{"formula": "In dangling bond on an In atom backed by two As and two O, near the interface of Al2O3 with In-terminated InAs(001)", "case": "1.0 Å into the InAs from interface 1, the upper cation-terminated (001) face of InAs against Al2O3, total charge 0, reaction: In• + HF → In-F + H", "xc": "r2SCAN meta-GGA", "remark": "one path at one site in one model; the released atom ends up bonded, not free; an end point may not be fully relaxed; may include a change elsewhere in the stack; a carrier stays in the bands, so the reacting atoms have another charge; not checked against measurements", "reverse energy barrier [eV]": 0.34}
{"formula": "an Al vacancy near the interface of SiO2 on the polar faces of Al0.25Ga0.75N", "case": "1.4 Å into the Al0.25Ga0.75N from interface 2, the N face, (000-1), of Al0.25Ga0.75N against SiO2, at a site bonded to 4 N", "xc": "HSE06 hybrid DFT", "remark": "one site in one model; a metastable level; the defect moves or rebonds away from this site; includes a wider rearrangement of the stack; this method missed its lab check", "(+1/-1) charge transition level above the VBM of Al0.25Ga0.75N [eV]": 1.88}
{"formula": "otherwise H-covered Si0.75Ge0.25(001)-2×1", "case": "band of the Si-Si stretch of SiH3 bonded to Si (mixed with the motion of the slab's own bonds; 2 modes per cell) at the reacting site after the step Si2H6(g) → SiH3* + SiH3* (at the two atoms of one dimer (bare Si and bare Si)), 2.4 nm² cell", "xc": "DFT (PBEsol)", "remark": "the product may have lower forms", "intensity-weighted harmonic frequency ΣI_iω_i/ΣI_i [1/cm]": 451}
{"formula": "non-crystalline GeSe", "case": "reaction Ge-Se + CH3OH → Ge-OCH3 + H-Se of one molecule with one Ge-Se bond, at one 2.36 Å bond picked for a low transition state, with the attacked Ge bonded to 4 Se, and the leaving Se to 2 Ge at an angle of 97° to the bond", "xc": "r²SCAN+rVV10", "remark": "this method missed its lab check on reaction energies; a learned potential made the glass", "reaction Gibbs energy at 25 °C and 1 bar partial pressure of each gas [eV]": 0.84, "reaction Gibbs energy at 400 °C and 1 bar partial pressure of each gas [eV]": 1.45, "reaction Gibbs energy at 900 °C and 1 bar partial pressure of each gas [eV]": 2.19}
{"formula": "ZnO (space group P63mc) doped with 1.2×10²¹ cm⁻³ Ge (2.78% of the Zn sublattice)", "case": "periodic array of neutral dopants, at the undoped r2SCAN lattice, site symmetry 3m, no spin-orbit coupling", "xc": "r2SCAN meta-GGA", "remark": "not checked against measurements; another form is close in energy, and other methods may prefer it", "free-electron-to-donor ratio n/ND": 2}
{"formula": "a single Fe adatom on Nb(110)", "xc": "DFT (PBEsol)", "remark": "the same calculation in r2SCAN+rVV10 missed its lab check on barriers; functionals disagree on its spin", "lowest hopping diffusion barrier [eV]": 0.379}
{"formula": "an In vacancy near the interface of HfO2 on In-terminated InAs(001)", "case": "3.5 Å into the InAs from interface 2, the lower cation-terminated (001) face of InAs against HfO2, at a site bonded to 4 As", "xc": "TASK", "remark": "one site in one model; not converged with the cell's size; the same calculation in HSE06 missed its lab check", "U_eff = E(q+1) + E(q−1) − 2E(q) at q = -1 [eV]": 0.76}
{"formula": "GaAs", "sg": "F-43m", "case": "hydrogen interstitial at the As-core Lomer edge dislocation, Burgers vector 1/2⟨110⟩, line along ⟨110⟩, glide plane (001), core structure: 5/7 ring, one defect per 16.0 Å of line", "xc": "r2SCAN meta-GGA", "remark": "the crystal between the cell's cores is strongly sheared", "dNN(H) at the dislocation core, q = -1 [Å]": 1.59, "net atomic charge of H at the dislocation core from Löwdin population analysis, charge state -1 [e]": -0.13, "lowest-energy site to core center distance (q = -1) [Å]": 1.5, "excess Voronoi volume of its most stable site in the clean dislocation core, for charge state -1 [%]": 12.9}